Calculated properties

Calculations on the (001) surface of CoAsTe (P213) (11.8 Å film) with r2SCAN+rVV10 yield a calculated E$_{g}$^dir of 0.296 eV. Calculations on Nb$_{2}$MgS$_{4}$ (Pnnm) with hybrid DFT (HSE06) yield a calculated E$_{g}$^dir of 1.468 eV. With r2SCAN+rVV10, we obtain for the GaKSe$_{2}$ (001) surface (C2/c) (10.7 Å film) a calculated E$_{g}$^dir of 2.971 eV. With DFT (PBEsol), we obtain for the AuLiS$_{2}$ (110) surface (C2/m) (12.6 Å film) a calculated E$_{g}$^dir of 0.190 eV.